DFT results

formula & symmetry & case & functional & remark & calculated band-gap energy [eV] & experimental value \\
\hline
Sr3MgZr4O12 & P-42m, tetragonal & - & CAM-B3LYP & - & 8.6 & - \\
CIn4Cl6O & R3m, rhombohedral & P = 1 GPa & PBEsol+D3(BJ) & - & 1.8 & - \\
A-type Ce2O3 & - & - & rVV10+SOC & - & 0.0 & band gap 2.4 eV \\
BaPb2Te3 & P-3m1 & +1% biaxial strain in the (0001) plane, other dimensions held & evGW0@PBEsol & - & 1.7 & - \\
C11H15AuCl2N2O2 & P1, triclinic & - & TASK & - & 1.9 & - \\
CaAt2 & P-3m1 & - & HSE06+D3 & - & 3.9 & - \\
B27-TiB & - & +2.4% (010) biaxial strain & LDA & - & 0.0 & unstrained TiB (Pnma): band gap 0 eV (a metal, no gap) \\
FeAl2 & Fddd, orthorhombic & - & HSE06 & - & 0.8 & - \\
BiSe2 & C2/m, monoclinic & -2.4% uniaxial strain parallel to [010] & HSE06+D3 & - & 1.3 & - \\
Na2TiFCl4 & P4/mmm, tetragonal & - & HSE06 & - & 2.6 & - \\
C18H12N4 & P-1, triclinic & P = 2 GPa & v2-sregTM & - & 1.4 & - \\
LaFeO3 & Imma & - & HSE06 & doubtful & 1.8 & - \\
CuAl2 & I4/mmm, tetragonal & - & PBEsol & - & 0.0 & CuAl2 (CuAl2 type, I4/mcm): band gap 0 eV (a metal, no gap) \\
SrPb2Se3 & Immm, orthorhombic & - & PBEsol & - & 1.2 & - \\
GdTe2 & P4/nmm, tetragonal & - & PBEsol+SOC & - & 0.0 & - \\
VNbWRu3 & P4mm, tetragonal & - & optB88-vdW & - & 0.0 & - \\